{"formula": "hexagonal CoRh", "sg": "P-6m2", "xc": "MS2", "N(E) within ~0.2 eV of EF [states/eV per atom]": 0.893, "mean Fermi speed [10⁵ m/s]": 4.157, "electron spin polarization in an energy window around EF [%]": -35.56, "largest local magnetic moment (spin contribution) [μB]": 2.071}
{"formula": "monoclinic Cl8SnZr", "sg": "P2", "xc": "PBE0", "theoretical Eg^dir [eV]": 4.409}
{"formula": "monoclinic Cl6LuY", "sg": "C2", "case": "+0.5% uniaxial strain along [100]", "xc": "PBE0", "theoretical Eg^dir [eV]": 6.926}
{"formula": "GaAlO3", "sg": "R32", "xc": "DFT-PBEsol", "unit cell dimension a [Å]": 4.894, "cell length c [Å]": 13.23, "theoretical density [g/cc]": 5.254, "⟨dNN⟩ [Å]": 1.897, "distance from aluminum to the closest atom in its first coordination shell [Å]": 1.873, "distance from Al to its farthest first-shell neighbor [Å]": 1.982}